Relaxed structures from a DFT study of the aqueous equilibrium [Ag(C3H3O4)(H2O)3] ⇌ [Ag(C3H2O4)(H2O)]⁻ + 2 H2O + H⁺; ligand, in any protonation state: malonate

They can include metastable forms and fragments. Learned potentials proposed many of the starting structures.

A dissolved species (1 Ag, 3 C, 5 H and 5 O atoms, singlet), relaxed in B3LYP-D4 in a continuum of water:
14
pbc="F F F"
Ag -1.256 -0.414 -2.2
O 0.281 0.964 0.032
C 0.208 -0.255 0.33
O -0.368 -1.132 -0.386
C 0.841 -0.766 1.618
C 1.491 0.247 2.546
O 1.514 1.507 2.154
O 1.98 -0.093 3.614
H 0.083 -1.318 2.195
H 1.609 -1.512 1.352
O -2.153 0.192 -4.104
H 1.047 1.552 1.248
H -3.065 -0.129 -4.206
H -2.211 1.158 -4.193

A dissolved species (1 Ag, 3 C, 7 H and 6 O atoms, singlet), relaxed in B3LYP-D4 in a continuum of water:
17
pbc="F F F"
Ag -0.379 1.995 0.476
O -0.18 -3.347 -0.85
C 0.699 -2.968 -1.759
O 1.202 -3.774 -2.529
C 1.068 -1.494 -1.805
C 0.348 -0.544 -0.852
O 0.64 0.682 -0.964
O -0.476 -1.004 -0.017
H 0.926 -1.141 -2.838
H 2.151 -1.419 -1.614
O -1.432 3.866 1.245
O -0.359 1.337 2.911
H -0.465 -2.505 -0.339
H -2.039 3.644 1.971
H -1.989 4.296 0.576
H 0.242 1.921 3.4
H 0.044 0.457 2.987

A dissolved species (1 Ag, 3 C, 5 H and 5 O atoms, singlet), relaxed in B3LYP-D4 in a continuum of water:
14
pbc="F F F"
Ag 0.349 -2.023 -1.529
O -0.497 2.903 0.787
C -0.543 2.209 1.909
O -0.759 2.754 2.982
C -0.312 0.71 1.818
C -0.096 0.1 0.438
O 0.048 -1.161 0.41
O -0.065 0.838 -0.579
H 0.564 0.471 2.443
H -1.164 0.205 2.3
O 0.599 -3.009 -3.469
H -0.315 2.244 0.029
H 1.157 -3.804 -3.416
H 1.033 -2.437 -4.124

A dissolved species (1 Ag, 3 C, 5 H and 5 O atoms, singlet), relaxed in B3LYP-D4 in a continuum of water:
14
pbc="F F F"
Ag 0.116 2.272 -1.123
O -0.774 0.848 0.206
C -0.202 -0.283 0.278
O 0.829 -0.596 -0.368
C -0.854 -1.294 1.214
C -0.162 -2.633 1.412
O 0.923 -2.87 0.699
O -0.598 -3.463 2.197
H -1.87 -1.502 0.839
H -0.994 -0.831 2.203
O 0.976 3.782 -2.455
H 1.099 4.639 -2.013
H 0.408 3.971 -3.221
H 1.103 -2.04 0.134

A dissolved species (1 Ag, 3 C, 5 H and 5 O atoms, singlet), relaxed in B3LYP-D4 in a continuum of water:
14
pbc="F F F"
Ag 0.028 2.251 -1.184
O -0.851 0.815 0.142
C -0.245 -0.297 0.238
O 0.808 -0.585 -0.385
C -0.883 -1.319 1.171
C -0.131 -2.614 1.431
O 0.974 -2.825 0.741
O -0.539 -3.434 2.241
H -1.867 -1.591 0.753
H -1.096 -0.843 2.14
O 0.856 3.76 -2.537
H 1.606 4.235 -2.139
H 0.211 4.451 -2.766
H 1.127 -2.004 0.154

A dissolved species with 12 outer waters (1 Ag, 3 C, 31 H and 18 O atoms, singlet), relaxed in B3LYP-D4 in a continuum of water:
53
pbc="F F F"
Ag 1.066 1.761 0.111
O 0.588 -3.252 -2.198
C 1.701 -2.925 -2.841
O 2.298 -3.744 -3.52
C 2.181 -1.488 -2.719
C 1.52 -0.6 -1.675
O 2.046 0.524 -1.457
O 0.482 -1.016 -1.079
H 2.026 -1.013 -3.703
H 3.269 -1.496 -2.561
O -0.185 3.538 0.839
O 0.517 0.703 2.299
H 0.299 -2.438 -1.656
H -0.965 3.076 1.223
H -0.515 4.023 0.032
H 1.12 1.107 2.971
H 0.755 -0.253 2.196
O 2.144 2.102 3.983
H 1.821 2.155 4.895
H 1.966 2.995 3.592
O -0.497 -4.013 1.957
H -1.423 -3.7 1.823
H -0.273 -4.533 1.151
O -3.47 -1.899 -0.77
H -2.965 -1.047 -0.769
H -4.392 -1.647 -0.93
O 1.117 -1.84 1.595
H 0.932 -1.617 0.663
H 0.522 -2.611 1.783
O -3.092 -3.085 1.665
H -3.25 -2.631 0.799
H -3.252 -2.405 2.337
O 0.333 -5.404 -0.319
H -0.282 -6.072 -0.658
H 0.42 -4.751 -1.042
O -1.907 0.35 -0.715
H -1.967 0.767 0.177
H -1.032 -0.096 -0.747
O -1.936 1.608 1.762
H -1.117 1.195 2.141
H -2.629 1.524 2.433
O 1.624 4.462 2.69
H 0.929 4.218 2.033
H 1.226 5.157 3.235
O -1.534 2.27 -2.641
H -2.306 2.256 -3.226
H -1.716 1.584 -1.95
O -0.996 4.65 -1.448
H -1.253 3.817 -1.924
H -1.81 5.17 -1.379
O 4.326 1.507 -2.677
H 4.032 1.924 -3.5
H 3.506 1.134 -2.282

A dissolved species with 12 outer waters (1 Ag, 3 C, 29 H and 17 O atoms, singlet), relaxed in B3LYP-D4 in a continuum of water:
50
pbc="F F F"
Ag -0.901 2.961 0.261
O -1.436 1.216 1.405
C -0.569 0.302 1.464
O 0.575 0.374 0.926
C -0.94 -0.951 2.241
C -0.095 -2.192 2.012
O 1.062 -2.041 1.397
O -0.458 -3.294 2.403
H -1.995 -1.203 2.07
H -0.861 -0.708 3.317
O -0.366 4.777 -0.778
H 0.62 4.868 -0.659
H -0.522 4.624 -1.753
H 1.136 -1.06 1.129
O 3.038 0.994 -2.396
H 3.395 1.448 -3.174
H 3.444 0.088 -2.384
O -2.815 0.341 -5.002
H -2.228 0.356 -5.775
H -2.95 -0.603 -4.82
O -2.758 -5.835 5.443
H -1.886 -6.061 5.804
H -2.989 -6.592 4.881
O 3.872 -1.581 -2.137
H 4.195 -2.027 -2.935
H 2.981 -1.976 -1.962
O 0.437 0.231 -1.892
H 0.441 0.38 -0.925
H 1.307 0.586 -2.189
O 2.259 4.824 -0.262
H 2.431 3.853 -0.133
H 2.831 5.089 -0.998
O -1.706 1.692 -2.821
H -0.936 1.159 -2.511
H -2.081 1.197 -3.584
O -2.748 -3.427 4.025
H -2.718 -4.288 4.499
H -1.96 -3.421 3.44
O 1.3 -2.42 -1.624
H 0.903 -1.527 -1.755
H 1.218 -2.577 -0.667
O -2.474 -1.304 5.748
H -2.549 -2.086 5.146
H -1.642 -1.441 6.225
O -0.928 4.21 -3.332
H -0.149 4.185 -3.908
H -1.2 3.257 -3.215
O 2.67 2.162 0.103
H 2.854 1.77 -0.781
H 1.891 1.67 0.43

A dissolved species with 12 outer waters (1 Ag, 3 C, 33 H and 19 O atoms, singlet), relaxed in B3LYP-D4 in a continuum of water:
56
pbc="F F F"
Ag 0.323 2.53 -0.304
O -0.321 -2.728 -1.954
C 0.956 -2.598 -2.274
O 1.699 -3.568 -2.315
C 1.437 -1.202 -2.62
C 0.631 -0.046 -2.039
O 1.233 1.029 -1.803
O -0.612 -0.233 -1.849
H 1.367 -1.114 -3.721
H 2.498 -1.113 -2.36
O -1.498 3.994 -0.142
O -0.414 1.721 2.143
H -0.72 -1.789 -1.91
H -1.434 4.279 0.803
H -2.307 3.429 -0.193
H 0.061 1.113 2.754
H -1.04 1.145 1.645
O -2.023 0.166 0.518
H -1.501 0.074 -0.309
H -2.727 0.812 0.289
O -3.563 2.223 -0.496
H -4.505 2.443 -0.532
H -3.278 2.034 -1.432
O 0.748 -0.225 3.769
H 0.291 -0.927 3.256
H 0.33 -0.238 4.644
O 1.466 -5.429 -0.185
H 1.555 -4.909 -1.011
H 0.591 -5.145 0.157
O 3.403 0.648 -0.049
H 2.862 0.806 -0.849
H 2.938 -0.118 0.367
O -0.951 -4.134 0.468
H -0.889 -3.718 -0.416
H -1.809 -4.586 0.481
O -0.61 -1.803 1.937
H -1.224 -1.171 1.511
H -0.791 -2.673 1.513
O -2.396 1.73 -2.873
H -1.732 1.088 -2.545
H -1.912 2.583 -2.969
O 2.439 3.023 0.88
H 2.214 2.985 1.822
H 2.874 2.155 0.681
O -1.15 4.238 -2.916
H -1.677 4.924 -3.353
H -1.261 4.403 -1.956
O -1.094 4.313 2.532
H -0.877 3.346 2.531
H -1.887 4.4 3.082
O 1.975 -1.515 0.809
H 1.074 -1.551 1.195
H 2.403 -2.366 1.058
O 3.174 -3.949 1.375
H 3.085 -4.23 2.297
H 2.578 -4.553 0.861
